Calculated properties

HZO (HfZrO4) (space group Pc), Y replacing Zr, an ordered alloy, in its lowest form at each charge; r2SCAN (remark: not checked against measurements); lowest principal value of the elastic dipole tensor for q = -1, E_F = E_VBM (positive = expansive): 5.4 eV; second-largest principal value of the elastic dipole tensor P_ij at q = -1 with the Fermi level at the valence band edge (positive sign for expansion): 9.3 eV; maximum principal elastic dipole, charge -1, E_F − E_VBM = 0 (positive for expansion): 12.1 eV
a-Si3N4 with 4.3 NH2/nm² and 4.3 NH/nm², surface N atom (bonded to H and 2 Si, and to Hf of the adsorbate; donating an H bond to N; 0.9 Å below the adsorbate-free surface's top heavy atom) beside reacted HfBr4 (split into Br3Hf (on N) and Br (on Si)), coverage 0.86 per nm²; r²SCAN ΔSCF on r²SCAN+rVV10 geometries (remark: its lab check passed, but had no case like this; one small patch, and a learned potential made the glass; the surface is metastable, as it has a lower form; other products may be lower); BE(N 1s) relative to E_vac of the surface prior to adsorption (single-line experimental calibration): 402.08 eV; XPS chemical shift of N 1s from the substrate component: 1.06 eV; N 1s core-level shift excluding final-state screening, relative to the same line of the substrate: 0.97 eV; ΔBE_final(N 1s) vs. substrate peak: 0.09 eV
amorphous indium gallium zinc oxide with an atomic ratio of In:Ga:Zn = 3:1:2, O atom (neighbours In at 2.08 Å (which has 5 O), In at 2.10 Å (5 O), In at 2.16 Å (5 O)), defect-free, quenched sample 1, 1 eV broadening, energy scale calibrated to ZnO's measured peak; r²SCAN with half a core hole (remark: not checked against measurements; a learned potential made the glass); peak absorption cross section at the oxygen K edge (1st peak out of 2): 1.29 Mb; absolute height of the 2nd of 2 peaks in the oxygen K-edge absorption spectrum: 0.87 Mb
thermal ALD of IrAl on Al/Ir-terminated IrAl(110) from Ir(acac)3, then Al(C2H5)3, doses: 10 Pa for 2 s then 100 Pa for 10 s, with 5 s purges, acac: acetylacetonate; a mean-field microkinetic model on rev-vdW-DF2 (worse than guessing on published processes) (remark: this model missed its lab check; the model has no sink for the precursor's carbon, so any that stays limits growth; no growth of IrAl, with solid Al2O3 favoured; that may be false, as this functional puts deposition too far uphill); net Al gain per ALD cycle at a substrate temperature of 100 °C: 0.00 atoms/nm²; net Ir gain per ALD cycle at a substrate temperature of 100 °C: 0.00 atoms/nm²; net Al gain per ALD cycle at a substrate temperature of 200 °C: 0.00 atoms/nm²; net Ir gain per ALD cycle at a substrate temperature of 200 °C: 0.00 atoms/nm²
the gas-phase dissociative ionization e⁻ + WO(OH)2 → WO(OH)⁺ + OH + 2 e⁻; PBE0-D3(BJ)//ωB97X-D3(BJ) (remark: not checked against measurements); thermochemical threshold E_th(0 K): 13.18 eV
shorted SrRuO3(001)/BaTiO3(001)/SrRuO3(001) MFM stack (tetragonal P4mm ferroelectric, RuO2 electrode termination), 17 cation planes thick, ending in BaO, cubic perovskite SrRuO3 strained to fit the film, abrupt single-domain model, with Sr in place of all the outermost cations at its top interface, polarized toward the top interface; r²SCAN+rVV10 (remark: not checked against measurements; sensitive to spin; sensitive to spin in the reference capacitor); n-type Schottky barrier shift at the top interface with respect to the stoichiometric case: 0.02 eV
Nb on Zr's site in free-standing monolayer 1T-ZrSe2; rev-vdW-DF2 (remark: not checked against measurements); formation energy when neutral (from bcc Nb and hcp Zr): 2.10 eV
amorphous TiO2 with 4.1 OH per nm², reaction MoCl5 → MoCl4* + Cl* at a full inhibitor layer of butylphosphonic acid (bound by BuPO3H2 + OH* → PC4H10O3* + H2O; 3.4 per nm²), less one molecule per cell,, 1.46 nm² cell; optB88-vdW//r²SCAN+rVV10 (remark: not checked against measurements; from a constrained structure, not a true saddle; one patch of a glass that a learned potential made; the reference layer relaxed to a lower form); transition-state level, with the zero of energy at the separated reactants: 0.03 eV; activation barrier from the adsorbed state: 1.32 eV; transition-state energy difference between the inhibited and uninhibited surfaces (inhibited − uninhibited, each at its best site): 1.32 eV
coincidence interface of Cu(001) with TiN(001), matched at 13:9 surface cells, rotated by 33.7°, TiN strained by 1.5% and 1.5%; r2SCAN (remark: an idealized interface); lowest formation energy of an interfacial Cu vacancy (against bulk Cu): 0.30 eV; lowest formation energy of an interfacial Cu interstitial (against bulk Cu): 0.43 eV
gas-phase dissociative electron attachment e⁻ + ZrMeCl2 → ZrMeCl⁻ + Cl; r²SCAN-D4//ωB97X-D3(BJ) (remark: not checked against measurements); thermochemical threshold E_th(0 K): 4.47 eV
aminated (001) surface of monoclinic HfO2, bearing bridging NH2 and OH at 3.8 and 3.8 nm⁻², respectively, after adsorbing 5.7 HCl per nm², 1.05 nm² cell; r²SCAN+rVV10 (remark: a rebuilt layer, which a real surface needn't reach; from a provisional projection; the starting surface has a lower form); ⟨ICOHP⟩ of intact N–Hf back bonds, before modification, surface N sites taking up 1 added H: -4.45 eV; bond-averaged ICOHP for intact back bonds from surface N with 1 added H to neighboring Hf, after modification: -3.23 eV
MoO(CH3)F3_ads on molybdenum (110); optB88-vdW//rev-vdW-DF2 (remark: the same calculation in rev-vdW-DF2 missed its lab check; some starts fell apart, so it may be short-lived); formation energy (reference states: Mo(s), CH4(g), HF(g), H2O(g), H2(g)): -4.08 eV
the gas-phase reaction Sn(iPr-fmd)2 → Sn(iPr-fmd) + iPr-fmd, iPr-fmd: N,N'-diisopropylformamidinato; ωB97M(2)//PBE0-D3(BJ) (remark: not checked against measurements); bond strength as the dissociation enthalpy at T = 298 K: 315.9 kJ/mol
polar orthorhombic (Pca21) Hf0.5Zr0.5O2 with Ti on 6.25% of the cation sites, (111) film at -3% biaxial strain, one quasi-random Hf15Zr15Ti2O64 cell, lowest unconstrained path found for polarization reversal in 32 formula units; LDA (remark: not checked against measurements; the path passes a structure below both polar states); ΔE_sw (switching barrier): 15.0 meV per formula unit
CH3C(CH3)NCH/NiSi(111) with mixed Ni/Si termination; optB88-vdW//rev-vdW-DF2 (remark: the same calculation in rev-vdW-DF2 missed its lab check); reaction energy to form it from the gases CH4, NH3 and H2: 2.85 eV
gas-phase silylation reaction MoOCl3 + Si2H6 → MoO(SiH3)Cl2 + SiH3Cl; ωB97M-V//ωB97X-D3(BJ) (remark: not checked against measurements); enthalpy of the doublet transition state relative to the separated reactants at 298 K: 81.3 kJ/mol
rock-salt zirconium nitride (space group Fm-3m); HSE06 (remark: not checked against measurements); A_FS (sum of spin-up and spin-down): 45.4 Å⁻²; average Fermi velocity: 12.2 ×10⁵ m/s; N(E_F): 0.287 states/(eV atom)
a single Rh adatom on Rh(111) with Ge in a quarter of its top layer; transition-state theory on PBEsol (remark: not checked against measurements; the added element's arrangement is assumed); hop frequency per pathway in the easiest direction at 25 °C: 56 s⁻¹; hop frequency per pathway in the easiest direction at 100 °C: 8100 s⁻¹; hop frequency per pathway in the easiest direction at 250 °C: 2.4e+06 s⁻¹; hop frequency per pathway in the easiest direction at 400 °C: 5.5e+07 s⁻¹
elementary step SiCl2SiCl3* → SiCl3* + SiCl2* on Si-terminated PtSi(011) (b < a < c setting); RPBE//rev-vdW-DF2 (remark: the saddle is mainly another motion than the bond's breaking; further bonds break past the saddle); activation energy (E_a) relative to the adsorbed reactant state: 1.00 eV
SiMe3(NHSiMe3) adsorbed on 4H-SiC(0001), with one OH on each top Si atom, coverage 0.56 per nm², intact; r²SCAN+rVV10 (remark: an idealized termination); closest-contact distance between adsorbate H and surface O atoms not bonded to each other: 2.40 Å
the gas-phase reaction BMe2(OiPr) → BMe2(OH) + propene; ωB97M(2)//PBE0-D3(BJ) (remark: not checked against measurements); ΔH‡ (298 K), one step: 259.1 kJ/mol
atomic H adsorbed on Al/Ni-terminated NiAl(110) precovered with 2.4 (Cp) per nm², 1.64 nm² cell; rev-vdW-DF2 (remark: this method missed its lab check on clean surfaces; the search may have missed a lower arrangement of the layer; the clean surface's cell may differ in width); adsorption energy difference from the bare surface (positive if weaker): 0.02 eV
magnesium aluminate spinel (space group Fd-3m), B in an interstitial position; HSE06; distance between B and its nearest neighbor O in the +3 charge state: 1.36 Å; distance between B and its nearest neighbor O in the +1 charge state: 1.22 Å; distance between B and its nearest neighbor O in the 0 charge state: 1.31 Å; distance between B and its nearest neighbor O in the -1 charge state: 1.39 Å; distance between B and its nearest neighbor O in the -2 charge state: 1.47 Å; distance between B and its nearest neighbor O in the -3 charge state: 1.58 Å
electron-attachment-induced fragmentation of vapor-phase HfF2(NH2) into HfF(NH2)⁻ and neutral F; r²SCAN-D4//ωB97X-D3(BJ) (remark: not checked against measurements); thermochemical threshold E_th(0 K): 6.55 eV
H⁻ formation from gaseous WH6 by electron-induced ion-pair dissociation, leaving a rearranged WH5⁺ fragment; B2GP-PLYP-D3(BJ)//ωB97X-D3(BJ) (remark: not checked against measurements); thermochemical threshold E_th(0 K): 10.71 eV
gaseous SnMe3(OSiH3), name: trimethyl(siloxo)tin; B2GP-PLYP-D3(BJ)//ωB97X-D3(BJ) (remark: not checked against measurements; the ion is at best metastable; a dipole-bound anion wouldn't show in this basis); EA_adiab: -0.11 eV
the reaction SiH3I* → SiH3* + I* on Si-terminated TaSi2(10-12); harmonic transition-state theory on RPBE//rev-vdW-DF2 (remark: it probably has a faster way to split; the saddle is mainly another motion than the bond's breaking); log10 of the reactive sticking probability at 300 °C: -8.2
an isolated pair of neutral S and Cr atoms, lowest electronic state found, spin-unrestricted; scalar-relativistic LDA (remark: unlike r2SCAN's); number of unpaired electrons (n_α − n_β) at r = 0.4 Å: 0.00; number of unpaired electrons (n_α − n_β) at r = 0.8 Å: 2; number of unpaired electrons (n_α − n_β) at r = 0.9 Å: 0.00; number of unpaired electrons (n_α − n_β) at r = 1.2 Å: 2; number of unpaired electrons (n_α − n_β) at r = 1.4 Å: 2; number of unpaired electrons (n_α − n_β) at r = 1.5 Å: 2
fluorinated α-Al2O3(0001) with 10.2 F/nm², reaction AlBr* + F* + SiBr4(g) → AlBr2* + SiFBr3(g) at a top Al atom (originally bonded to 3 F and 3 O), in a rebuilt form of the surface, 1.37 nm² cell; HSE06-D3(BJ)//r²SCAN+rVV10 (remark: not checked against measurements; the starting site has a lower form; the surface has many rebuilt forms, and lower ones may exist); ligand-uptake reaction energy: -0.27 eV
amorphous In-Ga-Zn oxide (In:Ga:Zn = 4:1:1), 11 non-hydroxyl O atoms (those within 4 Å of the defect) at interstitial H (charge +1; as a hydroxyl; nearest metals Ga at 2.4 Å, In at 2.6 Å, In at 2.6 Å, In at 2.9 Å and Ga at 3.2 Å); r2SCAN (remark: not checked against measurements; a learned potential made the glass; without the cell's charged background, about 0.2 eV higher per unit of positive charge); average defect-induced change in the initial-state O 1s binding energy of the same atoms: 0.10 eV
α-cristobalite SiO2(101) surface with 4.9 single silanol groups per nm², C atom (in C4H11NSi; bonded to 3 H and Si; one of 2 alike) of the adsorbed product of the step O-SiMe2(NMe2)* + H → O-SiMe2(NMeCH2)* + H2 (earlier: SiMe2(NMe2)2 binds at O-H and loses NMe2 as HNMe2), coverage 0.61 per nm²; r²SCAN ΔSCF on r²SCAN+rVV10 geometries (remark: its lab check passed, but had no case like this; the product may have lower forms); BE(C 1s) relative to E_vac of the surface prior to adsorption (single-line experimental calibration): 289.95 eV
pair of neutral Cs and Pt atoms in vacuum, lowest electronic state found, relative to the separate atoms; scalar-relativistic ωB97M-V (remark: not checked against measurements); E_int at R = 0.9 Å: 550.3 eV; E_int at R = 1 Å: 345.6 eV; E_int at R = 1.1 Å: 217.7 eV